CsYZnSe3 (space group Cmcm)
functional: vdW-DF3-opt2
E_f: -1.46 eV atom⁻¹